Relaxed structures from a DFT study of Ge on C's site at the perfect 60° dislocation in C (Fd-3m)

They can include metastable forms and reference structures, such as a clean host or a free molecule. Learned potentials proposed many of the starting structures, and made any amorphous part.

The defect in the dipole's cell (C575Ge), relaxed in r2SCAN:
576
Lattice="12.0139 -12.4428 -0.6618 14.2418 12.4428 0.4701 0 0 10.0687" pbc="T T T"
C 15.652 -0.219 -0.063
C 16.997 0.371 -0.066
C 12.984 -10.642 0.025
C 14.51 -10.136 0.043
C 10.174 -2.404 0.029
C 14.473 -2.338 0.026
C 11.549 -1.85 -0.01
C 15.884 -1.785 0.03
C 10.153 -10.1 0.06
C 10.252 -8.56 0.098
C 14.614 -8.585 0.075
C 16.132 -8.091 0.107
C 11.71 -8.05 0.081
C 11.743 -6.507 0.09
C 16.148 -6.508 0.113
C 8.885 -6.011 0.148
C 13.193 -5.986 0.081
C 8.871 -4.51 0.131
C 13.158 -4.432 0.064
C 17.607 -4.369 0.135
C 10.266 -3.951 0.08
C 14.596 -3.9 0.063
C 7.422 -2.123 0.141
C 7.452 -6.493 0.221
C 17.639 -5.98 0.153
C 19.106 -3.792 0.18
C 19.002 -2.155 0.189
C 7.206 -0.684 0.197
C 6.019 -4.047 0.327
C 20.869 -1.651 0.318
C 4.587 -4.475 0.395
C 6.043 -2.591 0.359
C 25.514 -0.26 0.433
C 21.196 -0.118 0.377
C 22.706 0.316 0.439
C 3.336 -1.869 0.522
C 22.936 1.863 0.545
C 3.575 -0.317 0.632
C 0.769 0.255 0.638
C 5.084 0.115 0.695
C 20.218 2.58 0.707
C 20.241 4.036 0.739
C 21.675 4.464 0.671
C 5.441 1.656 0.754
C 18.808 6.483 0.844
C 19.054 0.67 0.869
C 7.201 2.145 0.905
C 18.836 2.111 0.923
C 7.14 3.768 0.884
C 8.645 4.345 0.934
C 17.385 4.5 0.934
C 8.619 5.949 0.918
C 17.375 6.001 0.918
C 10.331 1.778 1.044
C 11.757 2.333 1.046
C 16.07 2.407 1.04
C 11.653 3.891 1.003
C 15.985 3.948 0.987
C 13.094 4.424 1.002
C 13.065 5.977 0.985
C 10.112 6.491 0.955
C 14.517 6.5 0.976
C 14.556 8.042 0.986
C 10.135 8.078 0.961
C 11.658 8.575 0.995
C 16.015 8.552 0.968
C 11.783 10.13 1.032
C 16.12 10.094 1.008
C 13.3 10.635 1.047
C 9.231 -0.342 1.145
C 10.583 0.222 1.131
C 14.694 1.848 1.076
C 13.505 -0.261 1.182
C 17.855 -0.106 1.216
C 14.895 0.288 1.166
C 10.818 -10.627 1.295
C 12.305 -10.116 1.295
C 12.412 -8.569 1.328
C 13.899 -8.058 1.334
C 13.927 -6.502 1.342
C 10.995 -4.455 1.339
C 15.363 -4.41 1.339
C 12.41 -3.919 1.314
C 12.301 -2.363 1.269
C 16.719 -2.283 1.326
C 9.444 -1.922 1.284
C 13.701 -1.823 1.255
C 9.56 -8.036 1.378
C 9.592 -6.517 1.391
C 18.392 -6.508 1.437
C 11.023 -5.994 1.356
C 15.402 -5.983 1.356
C 8.166 -4.053 1.418
C 16.83 -3.858 1.362
C 8.129 -2.586 1.359
C 18.211 -1.67 1.369
C 6.732 -6.006 1.522
C 6.737 -4.53 1.534
C 19.874 -4.319 1.472
C 21.412 -3.821 1.544
C 21.503 -2.245 1.582
C 23.107 -1.772 1.632
C 20.509 0.524 1.59
C 3.895 -3.944 1.691
C 3.964 -2.427 1.74
C 5.366 -2.015 1.702
C 23.341 -0.229 1.684
C 24.855 0.269 1.705
C 22.281 2.412 1.839
C 7.131 -0.626 1.898
C 5.664 -0.5 1.935
C 1.428 -0.275 1.887
C 2.948 0.224 1.911
C 20.853 1.997 1.873
C 22.361 3.932 1.891
C 3.179 1.766 1.961
C 4.772 2.236 2.01
C 4.85 3.811 2.04
C 6.381 4.306 2.109
C 19.525 4.51 2.054
C 19.527 5.989 2.065
C 7.865 6.49 2.145
C 8.036 1.678 2.227
C 18.162 2.491 2.238
C 9.421 3.846 2.221
C 18.11 4.005 2.179
C 10.888 4.4 2.243
C 15.254 4.452 2.243
C 10.856 5.973 2.227
C 15.233 5.988 2.226
C 12.333 6.493 2.242
C 16.665 6.511 2.191
C 16.699 8.027 2.204
C 8.339 0.147 2.303
C 12.532 1.818 2.33
C 16.823 1.905 2.306
C 9.518 2.279 2.261
C 13.936 2.359 2.315
C 13.837 3.913 2.268
C 12.368 8.049 2.251
C 13.857 8.562 2.256
C 13.975 10.11 2.291
C 15.462 10.62 2.291
C 11.341 -0.289 2.424
C 12.728 0.257 2.409
C 17.103 0.361 2.445
C 12.982 -10.641 2.541
C 14.484 -2.336 2.534
C 11.547 -1.852 2.511
C 15.915 -1.784 2.538
C 15.705 -0.224 2.46
C 10.149 -10.101 2.572
C 14.507 -10.135 2.559
C 10.25 -8.56 2.614
C 14.614 -8.584 2.591
C 11.709 -8.05 2.597
C 16.132 -8.089 2.624
C 11.743 -6.507 2.607
C 16.148 -6.506 2.629
C 13.193 -5.986 2.597
C 13.158 -4.431 2.58
C 17.608 -4.364 2.648
C 10.266 -3.953 2.603
C 14.597 -3.899 2.578
C 10.175 -2.406 2.55
C 7.385 -2.045 2.571
C 7.45 -6.5 2.741
C 8.885 -6.017 2.674
C 17.64 -5.976 2.668
C 8.872 -4.518 2.659
C 19.111 -3.782 2.692
C 19.043 -2.152 2.667
C 6.022 -4.028 2.838
C 20.802 -1.662 2.827
C 4.589 -4.465 2.909
C 6.041 -2.554 2.862
C 25.514 -0.26 2.948
C 21.086 -0.124 2.871
C 22.674 0.317 2.938
C 3.344 -1.87 3.046
C 22.926 1.862 3.055
C 3.601 -0.323 3.165
C 5.185 0.116 3.232
C 0.766 0.255 3.153
C 20.219 2.543 3.238
C 21.672 4.455 3.191
C 5.475 1.658 3.277
C 20.238 4.017 3.261
C 7.196 2.139 3.422
C 7.141 3.77 3.403
C 8.643 4.349 3.448
C 17.384 4.509 3.44
C 8.615 5.963 3.429
C 17.375 6.007 3.426
C 18.81 6.489 3.359
C 18.873 2.034 3.526
C 16.07 2.407 3.545
C 11.651 3.889 3.52
C 15.985 3.949 3.495
C 13.093 4.423 3.519
C 13.064 5.977 3.502
C 10.109 6.496 3.471
C 14.517 6.499 3.493
C 14.557 8.042 3.503
C 10.128 8.081 3.477
C 11.653 8.576 3.509
C 16.016 8.552 3.487
C 11.771 10.128 3.542
C 16.124 10.094 3.529
C 10.536 0.219 3.636
C 10.321 1.774 3.559
C 14.694 1.848 3.585
C 11.753 2.329 3.562
C 13.297 10.635 3.56
C 9.143 -0.363 3.654
C 13.507 -0.26 3.686
C 14.894 0.286 3.67
C 10.814 -10.627 3.81
C 12.304 -10.116 3.811
C 12.411 -8.569 3.845
C 12.412 -3.919 3.83
C 12.304 -2.363 3.782
C 16.714 -2.291 3.827
C 9.425 -1.908 3.793
C 13.703 -1.824 3.764
C 18.203 -1.692 3.839
C 17.903 -0.149 3.783
C 13.898 -8.059 3.851
C 9.564 -8.036 3.896
C 9.595 -6.52 3.909
C 13.926 -6.503 3.859
C 11.025 -5.995 3.874
C 15.401 -5.984 3.873
C 10.998 -4.456 3.856
C 15.361 -4.412 3.855
C 8.147 -4.015 3.92
C 16.826 -3.861 3.874
C 8.093 -2.502 3.861
C 18.391 -6.507 3.952
C 6.732 -6 4.035
C 6.734 -4.521 4.046
C 19.872 -4.316 3.988
C 21.412 -3.818 4.063
C 21.505 -2.242 4.093
C 23.107 -1.772 4.138
C 3.902 -3.941 4.21
C 5.411 -2.007 4.228
C 23.332 -0.229 4.19
C 24.852 0.27 4.214
C 20.601 0.49 4.166
C 19.125 0.611 4.199
C 3.985 -2.421 4.262
C 1.425 -0.274 4.397
C 2.938 0.224 4.419
C 20.896 2.005 4.397
C 22.302 2.418 4.36
C 22.368 3.934 4.409
C 5.761 -0.534 4.514
C 3.177 1.767 4.472
C 4.773 2.24 4.522
C 4.85 3.813 4.555
C 6.381 4.308 4.624
C 19.521 4.52 4.566
C 19.528 5.995 4.578
C 18.125 2.577 4.737
C 9.419 3.841 4.735
C 18.091 4.043 4.681
C 10.856 5.972 4.742
C 15.235 5.986 4.743
C 7.865 6.491 4.66
C 16.668 6.507 4.709
C 16.704 8.027 4.722
C 8.036 1.655 4.755
C 12.534 1.818 4.845
C 16.799 1.924 4.804
C 9.517 2.27 4.777
C 13.939 2.358 4.83
C 13.84 3.912 4.784
C 10.887 4.398 4.758
C 15.258 4.448 4.76
C 12.333 6.492 4.757
C 12.368 8.048 4.765
C 13.857 8.561 4.771
C 13.974 10.109 4.804
C 15.458 10.62 4.805
C 11.342 -0.29 4.932
C 8.392 0.104 4.891
C 12.731 0.258 4.915
C 16.997 0.364 4.932
C 14.473 -2.338 5.043
C 11.549 -1.851 5.023
C 15.886 -1.785 5.039
C 15.649 -0.219 4.957
C 12.984 -10.642 5.058
C 10.153 -10.1 5.093
C 14.51 -10.136 5.076
C 10.252 -8.56 5.132
C 14.614 -8.585 5.108
C 16.131 -8.091 5.141
C 11.71 -8.05 5.115
C 11.743 -6.507 5.124
C 16.147 -6.508 5.146
C 13.193 -5.986 5.115
C 13.158 -4.432 5.097
C 10.266 -3.951 5.115
C 14.595 -3.9 5.094
C 10.174 -2.404 5.063
C 18.977 -2.152 5.134
C 8.884 -6.011 5.182
C 17.638 -5.98 5.184
C 8.871 -4.51 5.166
C 17.604 -4.369 5.164
C 19.098 -3.792 5.207
C 7.422 -2.124 5.176
C 7.206 -0.685 5.232
C 7.451 -6.494 5.255
C 4.587 -4.475 5.429
C 6.019 -4.047 5.361
C 6.043 -2.591 5.394
C 20.881 -1.647 5.352
C 21.196 -0.116 5.407
C 25.514 -0.26 5.463
C 22.707 0.316 5.47
C 3.336 -1.869 5.556
C 22.936 1.863 5.578
C 3.575 -0.317 5.665
C 5.084 0.115 5.729
C 0.769 0.255 5.669
C 20.217 2.579 5.74
C 21.675 4.464 5.705
C 5.441 1.656 5.788
C 20.241 4.035 5.773
C 19.037 0.673 5.885
C 7.2 2.145 5.938
C 7.139 3.768 5.916
C 8.62 5.946 5.939
C 18.808 6.482 5.879
C 18.835 2.111 5.955
C 11.653 3.891 6.036
C 15.986 3.944 6.018
C 8.645 4.344 5.96
C 13.094 4.424 6.035
C 17.386 4.499 5.968
C 13.065 5.977 6.018
C 17.375 6 5.952
C 10.112 6.491 5.985
C 14.517 6.499 6.009
C 14.556 8.042 6.019
C 10.136 8.078 5.992
C 11.659 8.575 6.023
C 16.015 8.552 6.002
C 16.12 10.094 6.041
C 10.332 1.778 6.078
C 14.694 1.847 6.107
C 11.758 2.333 6.079
C 16.072 2.401 6.068
C 11.785 10.129 6.052
C 13.302 10.635 6.072
C 18.078 -1.587 6.224
C 9.232 -0.342 6.179
C 13.505 -0.26 6.212
C 17.808 -0.077 6.191
C 10.583 0.221 6.165
C 14.894 0.289 6.194
C 10.821 -10.625 6.328
C 12.306 -10.116 6.329
C 12.412 -3.918 6.348
C 12.304 -2.362 6.301
C 16.687 -2.266 6.323
C 9.445 -1.922 6.319
C 13.705 -1.822 6.284
C 12.413 -8.569 6.362
C 13.898 -8.059 6.368
C 9.561 -8.035 6.412
C 9.593 -6.516 6.425
C 13.927 -6.502 6.376
C 11.024 -5.993 6.391
C 15.402 -5.985 6.39
C 10.996 -4.454 6.374
C 15.365 -4.409 6.373
C 16.832 -3.857 6.39
C 8.129 -2.586 6.394
C 18.391 -6.518 6.467
C 19.886 -4.378 6.497
C 8.166 -4.053 6.452
C 6.732 -6.006 6.556
C 6.737 -4.531 6.568
C 21.431 -3.83 6.581
C 21.58 -2.235 6.608
C 20.522 0.522 6.628
C 3.894 -3.944 6.726
C 5.366 -2.015 6.737
C 23.135 -1.776 6.651
C 23.355 -0.224 6.713
C 24.86 0.27 6.735
C 3.964 -2.427 6.774
C 7.131 -0.625 6.932
C 1.427 -0.275 6.92
C 2.947 0.224 6.945
C 20.853 1.997 6.907
C 22.284 2.414 6.873
C 22.361 3.932 6.925
C 5.664 -0.5 6.969
C 3.178 1.765 6.995
C 4.771 2.235 7.043
C 4.849 3.808 7.074
C 6.38 4.302 7.141
C 19.525 4.509 7.089
C 19.527 5.988 7.099
C 18.11 4.003 7.214
C 7.877 6.467 7.162
C 16.665 6.511 7.226
C 16.699 8.026 7.238
C 8.34 0.147 7.337
C 8.036 1.678 7.261
C 16.82 1.904 7.34
C 9.518 2.279 7.294
C 13.937 2.358 7.348
C 18.161 2.488 7.272
C 9.421 3.846 7.253
C 13.838 3.912 7.302
C 10.889 4.399 7.276
C 15.255 4.449 7.277
C 10.858 5.971 7.259
C 15.233 5.986 7.26
C 12.334 6.492 7.274
C 12.371 8.049 7.283
C 13.858 8.561 7.289
C 13.975 10.109 7.322
C 15.461 10.62 7.324
C 12.73 0.257 7.443
C 12.533 1.818 7.364
C 11.55 -1.851 7.545
C 11.343 -0.289 7.458
C 15.695 -0.22 7.492
C 17.083 0.366 7.47
C 12.982 -10.642 7.576
C 10.154 -10.096 7.606
C 14.506 -10.136 7.594
C 10.253 -8.558 7.648
C 14.612 -8.587 7.626
C 11.711 -8.048 7.631
C 11.744 -6.506 7.641
C 13.195 -5.985 7.632
C 13.16 -4.43 7.615
C 10.267 -3.953 7.637
C 14.6 -3.897 7.613
C 10.177 -2.406 7.585
C 14.486 -2.334 7.569
C 7.385 -2.045 7.606
C 15.909 -1.774 7.57
C 16.128 -8.094 7.658
C 16.144 -6.517 7.663
C 8.885 -6.017 7.708
C 17.628 -5.996 7.702
C 8.873 -4.518 7.693
C 17.609 -4.402 7.686
C 19.13 -3.958 7.733
Ge 19.161 -2.075 7.672
C 7.45 -6.5 7.775
C 4.589 -4.466 7.944
C 6.022 -4.028 7.873
C 6.041 -2.554 7.896
C 20.997 -1.606 7.882
C 21.17 -0.089 7.916
C 25.516 -0.259 7.982
C 22.701 0.339 7.975
C 3.343 -1.87 8.08
C 22.939 1.871 8.09
C 3.6 -0.323 8.199
C 0.766 0.254 8.188
C 21.672 4.455 8.225
C 5.185 0.116 8.267
C 5.474 1.658 8.311
C 20.218 2.541 8.274
C 20.238 4.016 8.296
C 7.142 3.768 8.438
C 18.81 6.489 8.393
C 7.196 2.139 8.457
C 15.986 3.947 8.531
C 8.645 4.346 8.483
C 17.384 4.507 8.475
C 8.622 5.951 8.465
C 13.065 5.976 8.537
C 17.374 6.006 8.46
C 10.114 6.49 8.505
C 14.517 6.499 8.527
C 14.556 8.042 8.538
C 10.141 8.074 8.512
C 11.661 8.574 8.544
C 16.016 8.552 8.521
C 10.321 1.775 8.593
C 14.694 1.849 8.622
C 18.872 2.029 8.563
C 11.754 2.329 8.597
C 16.07 2.404 8.584
C 11.651 3.889 8.554
C 13.093 4.423 8.553
C 11.786 10.127 8.577
C 16.123 10.094 8.563
C 13.301 10.634 8.594
C 9.143 -0.363 8.688
C 13.508 -0.259 8.724
C 10.537 0.22 8.671
C 14.895 0.289 8.709
C 10.817 -10.625 8.846
C 12.305 -10.116 8.847
C 12.306 -2.362 8.818
C 9.425 -1.907 8.827
C 13.706 -1.822 8.803
C 12.412 -8.569 8.88
C 13.898 -8.059 8.885
C 9.566 -8.035 8.931
C 9.596 -6.52 8.943
C 13.926 -6.503 8.894
C 11.026 -5.994 8.908
C 15.401 -5.986 8.908
C 10.999 -4.455 8.891
C 15.364 -4.412 8.891
C 12.414 -3.918 8.865
C 16.831 -3.864 8.916
C 8.093 -2.501 8.895
C 16.691 -2.281 8.898
C 17.87 -0.128 8.871
C 18.391 -6.517 8.992
C 19.883 -4.369 9.034
C 8.147 -4.015 8.954
C 6.732 -6 9.069
C 6.734 -4.521 9.08
C 21.429 -3.826 9.096
C 21.572 -2.233 9.146
C 18.078 -1.626 9.051
C 3.902 -3.941 9.244
C 23.128 -1.774 9.19
C 23.345 -0.224 9.231
C 20.615 0.492 9.204
C 19.128 0.607 9.235
C 3.985 -2.421 9.296
C 5.41 -2.007 9.262
C 24.856 0.271 9.252
C 1.424 -0.274 9.433
C 20.898 2.006 9.434
C 22.305 2.42 9.396
C 22.369 3.935 9.444
C 5.761 -0.534 9.548
C 2.937 0.224 9.454
C 3.176 1.766 9.507
C 4.772 2.238 9.557
C 4.849 3.81 9.59
C 19.521 4.519 9.601
C 19.528 5.994 9.612
C 18.092 4.042 9.716
C 6.38 4.305 9.661
C 7.876 6.47 9.711
C 16.668 6.507 9.744
C 8.036 1.655 9.79
C 9.517 2.271 9.813
C 18.125 2.575 9.775
C 9.419 3.842 9.772
C 13.839 3.912 9.82
C 10.888 4.398 9.795
C 15.257 4.448 9.795
C 10.857 5.97 9.778
C 15.235 5.986 9.778
C 12.334 6.492 9.793
C 12.37 8.048 9.802
C 16.703 8.027 9.757
C 13.857 8.561 9.808
C 13.973 10.109 9.842
C 15.457 10.62 9.841
C 8.392 0.105 9.925
C 12.534 1.818 9.881
C 16.797 1.927 9.858
C 13.939 2.358 9.866
C 11.342 -0.29 9.968
C 12.732 0.258 9.952
